{"compound": "IrCoSi4", "space_group": "P4/mmm", "system": "(101) surface, 9.6 Å film", "method": "DFT-PBE", "remark": "doubtful: the cell's symmetry or starting geometry may have kept it from a lower structure", "density of states within about 0.2 eV of the Fermi level [states/eV per atom]": 0.505}
{"compound": "Pt2GeSi", "space_group": "No. 51", "system": "(100)-oriented surface, thickness t = 5.0 Å", "method": "WC", "density of states within about 0.2 eV of the Fermi level [states/eV per atom]": 0.166}
{"compound": "Cu", "space_group": "No. 225", "system": "(110)-oriented surface, thickness t = 7.5 Å", "method": "WC", "density of states within about 0.2 eV of the Fermi level [states/eV per atom]": 0.324}
{"compound": "palladium aluminum iodide Pd5AlI2", "space_group": "No. 139", "method": "vdW-DF-cx", "density of states within about 0.2 eV of the Fermi level [states/eV per atom]": 0.407}
{"compound": "intermetallic MnFe", "space_group": "No. 123", "system": "(101)-oriented surface, thickness t = 9.9 Å", "method": "DFT (LDA)", "remark": "doubtful", "density of states within about 0.2 eV of the Fermi level [states/eV per atom]": 1.656}
{"compound": "intermetallic Al2Cu", "space_group": "No. 164", "system": "(10-10)-oriented surface, thickness t = 10.0 Å", "method": "DFT-PBE", "density of states within about 0.2 eV of the Fermi level [states/eV per atom]": 0.356}
{"compound": "SrGe2", "system": "(11-20) film, about 8 Å thick, with Ca for the outermost Sr", "method": "DFT-PBEsol", "density of states within about 0.2 eV of the Fermi level [states/eV per atom]": 0.387}
{"compound": "molybdenum rhenium sulfide MoReS4", "space_group": "No. 8", "system": "nanosheet, 1-layer", "method": "PBE+D3(BJ)", "density of states within about 0.2 eV of the Fermi level [states/eV per atom]": 0.511}
{"compound": "bcc Nb", "method": "WC", "density of states within about 0.2 eV of the Fermi level [states/eV per atom]": 1.492, "mean Fermi velocity [10⁵ m/s]": 5.707}
{"compound": "Ti", "system": "thin (11-20)-oriented layer, ~7 Å thick, outermost Ti replaced by Ta", "method": "optB86b-vdW", "density of states within about 0.2 eV of the Fermi level [states/eV per atom]": 1.442}
{"compound": "zirconium tin telluride ZrSnTe4", "space_group": "No. 10", "method": "PBE+D3(BJ)", "density of states within about 0.2 eV of the Fermi level [states/eV per atom]": 0.446}
{"compound": "TiMoSe4", "space_group": "Pmma", "system": "sheet, 3 layers", "method": "DFT (LDA)", "density of states within about 0.2 eV of the Fermi level [states/eV per atom]": 0.585}
{"compound": "intermetallic NiCu", "space_group": "No. 187", "system": "(11-20)-oriented surface, thickness t = 3.7 Å", "method": "DFT-PBE", "density of states within about 0.2 eV of the Fermi level [states/eV per atom]": 1.631}
{"compound": "hafnium zirconium tungsten nitride HfZrWN3", "space_group": "No. 44", "method": "DFT-PBE", "density of states within about 0.2 eV of the Fermi level [states/eV per atom]": 0.286}
{"compound": "Pt2Mo-type VNi2", "space_group": "No. 71", "system": "(001)-oriented surface, thickness t = 11.3 Å", "method": "DFT (LDA)", "density of states within about 0.2 eV of the Fermi level [states/eV per atom]": 1.148}
{"compound": "magnesium iron oxide MgFe2O3", "system": "thin (001)-oriented layer, ~13 Å thick, outermost Fe replaced by Mn", "method": "DFT-PBEsol", "remark": "doubtful", "density of states within about 0.2 eV of the Fermi level [states/eV per atom]": 0.226, "largest spin moment on one atom [μB]": 4.190}
{"compound": "In", "space_group": "Fm-3m", "system": "(110) surface, 10.1 Å film", "method": "BLYP", "remark": "doubtful", "density of states within about 0.2 eV of the Fermi level [states/eV per atom]": 0.604}
{"compound": "Au", "space_group": "Fm-3m", "system": "(111) surface, 4.7 Å film", "method": "DFT-PBEsol", "remark": "doubtful", "density of states within about 0.2 eV of the Fermi level [states/eV per atom]": 0.308}
{"compound": "Mo", "space_group": "No. 229", "system": "(001)-oriented surface, thickness t = 15.8 Å", "method": "DFT-PBE", "density of states within about 0.2 eV of the Fermi level [states/eV per atom]": 0.871}
{"compound": "intermetallic InBi", "space_group": "No. 129", "system": "(100)-oriented surface, thickness t = 9.8 Å", "method": "DFT-PBEsol", "remark": "doubtful", "density of states within about 0.2 eV of the Fermi level [states/eV per atom]": 0.407}
{"compound": "cobalt nickel silicide Co3NiSi4", "space_group": "No. 4", "system": "(100)-oriented surface, thickness t = 8.9 Å", "method": "DFT-PBE", "density of states within about 0.2 eV of the Fermi level [states/eV per atom]": 0.759}
{"compound": "CuAl", "space_group": "P4/mmm", "system": "(110) surface, 4.1 Å film", "method": "DFT-PBE", "density of states within about 0.2 eV of the Fermi level [states/eV per atom]": 0.410}
{"compound": "intermetallic WMo", "space_group": "No. 65", "system": "(100)-oriented surface, thickness t = 7.9 Å", "method": "DFT-PBEsol", "density of states within about 0.2 eV of the Fermi level [states/eV per atom]": 1.280}
{"compound": "intermetallic Fe2CoNi", "space_group": "No. 123", "system": "(110)-oriented surface, thickness t = 4.1 Å", "method": "DFT-PBE", "density of states within about 0.2 eV of the Fermi level [states/eV per atom]": 0.733, "spin polarisation near the Fermi level [%]": -59.97, "largest spin moment on one atom [μB]": 2.918}
{"compound": "hafnium zirconium nitride HfZr2N3", "space_group": "No. 139", "system": "(001)-oriented surface, thickness t = 20.6 Å", "method": "DFT-PBE", "density of states within about 0.2 eV of the Fermi level [states/eV per atom]": 0.346}
{"compound": "LiTiO2", "space_group": "I41/amd", "method": "DFT-PBEsol", "density of states within about 0.2 eV of the Fermi level [states/eV per atom]": 0.312}
{"compound": "intermetallic WMo2", "system": "thin (010)-oriented layer, film thickness ~9 Å, {110}-oriented with respect to the parent cubic axes", "method": "DFT-PBEsol", "density of states within about 0.2 eV of the Fermi level [states/eV per atom]": 0.920}
{"compound": "CrSi2-type TaGe2", "system": "(0001)-oriented surface, thickness t = 11.2 Å", "method": "MS2", "density of states within about 0.2 eV of the Fermi level [states/eV per atom]": 0.704}
{"compound": "CrFeNiCu", "space_group": "P4mm", "method": "DFT-PBEsol", "density of states within about 0.2 eV of the Fermi level [states/eV per atom]": 1.014, "mean Fermi velocity [10⁵ m/s]": 2.579, "spin polarisation near the Fermi level [%]": -21.12, "largest spin moment on one atom [μB]": 2.333}
{"compound": "TaMoSe2S2", "space_group": "No. 8", "system": "nanosheet, 1-layer", "method": "PBE+D3(BJ)", "density of states within about 0.2 eV of the Fermi level [states/eV per atom]": 0.532}
{"compound": "potassium palladium fluoride K2PdF4", "space_group": "No. 139", "method": "revPBE", "density of states within about 0.2 eV of the Fermi level [states/eV per atom]": 0.257}
{"compound": "TaC", "system": "(001) film, about 11 Å thick", "method": "optB88-vdW", "density of states within about 0.2 eV of the Fermi level [states/eV per atom]": 0.367}